With r2SCAN meta-GGA, we obtain for Cd2MgO6Zn3 (Cm) (ε_biax = +2.4% in the (100) plane) a maximum distance from Cd to its first-shell neighbors of 2.225 Å and a strain along the (100) plane normal of -2.930 %. Calculations on Al3Cd2GaS8 (C2) (ε_biax = +1.5% in the (010) plane) with r2SCAN meta-GGA yield a maximum distance from Cd to its first-shell neighbors of 2.564 Å and a strain along the (010) plane normal of -1.913 %. With DFT (PBEsol), we obtain for Cd3Zn5 (Pmm2) (at p = 3 GPa) a maximum distance from Cd to its first-shell neighbors of 2.956 Å and a relative volume change of -3.722 %. Calculations on Au3Cd2 (C2/m) (+0.5% [010] uniaxial strain) with DFT (PBEsol) yield a maximum distance from Cd to its first-shell neighbors of 3.028 Å and an average transverse strain of -0.237 %. Calculations on CdZnO2 (Pmc21) (+1% uniaxial strain along [100]) with DFT (PBE) yield a maximum distance from Cd to its first-shell neighbors of 2.256 Å and an average transverse strain of -0.354 %. With DFT (PBEsol), we obtain for Cd4Mg3SeTe6 (Cm) (ε_biax = -1% in the (001) plane) a maximum distance from Cd to its first-shell neighbors of 2.799 Å and a strain along the (001) plane normal of 1.205 %. With r2SCAN meta-GGA, we obtain for Cd2SeTe (Cm) (-3% [010] uniaxial strain) a maximum distance from Cd to its first-shell neighbors of 2.829 Å and an average transverse strain of 1.032 %. Calculations on CdMnSe2 (Pm) (ε_biax = +3% in the (100) plane) with r2SCAN meta-GGA yield a maximum distance from Cd to its first-shell neighbors of 2.697 Å and a strain along the (100) plane normal of -2.693 %.